With GGA-PBEsol, we obtain for Rh$_2$CrCa (P4/mmm) an orbital moment of the most magnetic element of 0.026 μ_B. With r2SCAN+rVV10, we obtain for C$_{12}$H$_{24}$N$_2$S$_2$ (P$\bar{1}$) (at 4.5 GPa) a volume per atom of 7.1 A^3/atom.